DFT results

Within r2SCAN, substitutional W on the Ag site at the (111) intrinsic stacking fault in Ag [Fm-3m] is found to have a magnetic moment of W at the site nearest the fault plane of 2.23 Bohr magnetons and a magnetic moment of W far from the fault of 2.10 Bohr magnetons.

The solute W on the (111) surface of Cu [Fm-3m] (unreconstructed, with the A step (close-packed, with a square microfacet), on the vicinal (557) surface with terraces 12.4 Å wide, one W per 7.6 Å of step, with W attached to the step as an adatom) was studied in PBEsol, where its W site moment, m(W) equals 1.5 Bohr magnetons.

Within RPBE on rescaled PBEsol geometries, a foreign W atom on the (110) crystal face of Mo [Im-3m] (unreconstructed vicinal (5 4 -1) surface, steps along [1-11], terrace width 11.5 Å, one W per 8.1 Å of step length, W adatom attached to the step) is found to have a W site moment, m(W) of 0.0 Bohr magnetons.

W(i) migration in titanium silicide Ti5Si3 [P63/mcm] was studied in r2SCAN, where its m_W at the TS equals 0.0 Bohr magnetons, its relaxation volume ΔV_rel at the transition state equals 17.4 Å³, its closest W-Ti contact in the saddle-point configuration equals 2.26 Å and its closest W-Si contact in the saddle-point configuration equals 2.84 Å.

Within r2SCAN, W on a lattice site (W(Zr)) in Zr [P63/mmc] is found to have a W site moment, m(W) of 0.0 Bohr magnetons, a trace of the relaxation volume tensor of -10.4 Å³ and a minimum W-Zr distance of 3.03 Å.

Within r2SCAN, W at an interstitial site (W(i)) in tantalum aluminum carbide Ta2AlC [P63/mmc] is found to have a W site moment, m(W) of 0.0 Bohr magnetons, a trace of the relaxation volume tensor of 15.5 Å³, a minimum W-Al distance of 2.39 Å and a minimum W-Ta distance of 2.67 Å.